Calculated properties

- MgInAlO4 (magnesium indium aluminum oxide) (Imma), neutral O self-interstitial, 28 atoms per supercell: mBJ calculated widest gap near the Fermi level 4.877 eV, calculated gap between filled and empty levels 4.877 eV